- rhombohedral Y2CI2 in No. 166, two-dimensional (2D) nanosheet, layer count 1: vdW-DF2 hole mass (harmonic mean over directions) 0.351 m_e
- cubic Cs2MnI6 in No. 225: PBEsol volume 39.0 Å³ per atom
- triclinic Ca2Ru3O8 in No. 1, P-on-O substitution (PO) (site 7 of 8), 1 of 16 replaced: SevenNet-0 (machine-learned potential) substitution energy 3.21 eV
- trigonal InGeS3 in No. 162, two-dimensional (2D) nanosheet, 4-layer-thick film: HSE06+D3 electron affinity 4.45 eV
- orthorhombic Pt2AgCuAl4 in No. 25, Cd-on-Al substitution (CdAl) (site 4 of 4), 1 of 16 replaced: WC (remark: doubtful: it includes the strain energy of another functional's geometry) substitution energy 0.61 eV
- triclinic Fe2Si8As3P5 in No. 1: M06-HF median energy of the optical transitions 8.838 eV
- cubic TaCo2Al in No. 225, Cd-on-Al substitution (CdAl), 1 of 8 replaced: SCAN+rVV10 (remark: doubtful) spin polarisation near the Fermi level 89.12 %
- Rb5H3Cl2 in C2/m, (100) surface, 18.7 Å film: PBEsol calculated band gap 2.02 eV
- monoclinic Y8Bi2Te3S3 in No. 12: r2SCAN energy of formation -1.62 eV per atom
- Cu7Zn2, film, in (10-10) orientation,, ~12 Å thick, outermost Cu replaced by Ni: r2SCAN density of states within about 0.2 eV of the Fermi level 0.403 states/eV per atom
- monoclinic Pb4CdSe2Te3 in No. 8: r2SCAN calculated widest gap near the Fermi level 0.872 eV, calculated gap between filled and empty levels 0.872 eV
- (100)-oriented monoclinic CsSbF4 surface in No. 5, 3.8 Å slab: r²SCAN+D3(BJ)-ATM ionization potential 7.11 eV
- cubic V2CrMn in No. 225: HSE06 calculated band gap 0.00 eV
- (001)-oriented tetragonal CdTe surface in No. 136, 11.5 Å slab: HSE06 electron affinity 3.60 eV [experimental value: CdTe (cubic, F-43m): electron affinity = 4.28 eV]
- (010)-oriented triclinic VO2 surface in No. 2, 15.0 Å slab: HSE06 (remark: doubtful) electron affinity 4.64 eV
- (100)-oriented monoclinic Pd2SeS3 surface in No. 4, 17.3 Å slab: r2SCAN mean distance to the nearest neighbour 2.214 Å, distance between the film's outermost nuclei 15.97 Å, shortest distance between two atoms 2.073 Å